cubic Sc₄P₃N (#221) by DFT (r2SCAN) (remark: doubtful: the cell and its end members may not have kept one structure) → enthalpy of mixing ΔH_mix from the Fm3̄m end members ScN and ScP 280.9 meV/atom